crystal, case, theory, Si-F Wiberg bond order (forming bond)
the first transition state in the aqueous cleavage of the Si-O bond of Si(SiH3)3-OH (a cluster model of silicon) by F⁻, "3 further explicit waters, etchant at 1 mol/L, associative path; at this point: Si-F forms", ωB97M-V/SMD//B3LYP-D4, 0.17